First-principles data

According to DFT-PBE, the Ag$_3$Cl$_2$Br (100) surface (No. 71) (8.0 Å thick film) has a mean distance to the nearest neighbour of 2.664 Å, a distance between the film's outermost nuclei of 6.329 Å and a shortest distance between two atoms of 2.627 Å.